Calculated properties

Crystal; System; Functional; Nb–O nearest-neighbour bond length for charge +1 [Å]; off-center distance of the Nb dopant, charge state +1 [Å]; Nb–O nearest-neighbour bond length for charge 0 [Å]; off-center distance of the Nb dopant, charge state 0 [Å]; Nb–O nearest-neighbour bond length for charge -1 [Å]; off-center distance of the Nb dopant, charge state -1 [Å]
ferroelectric orthorhombic HfO2; point defect Nb_Hf; DD-RSH-CAM; 1.88; 0.02; 2.03; 0.03; 2.12; 0.05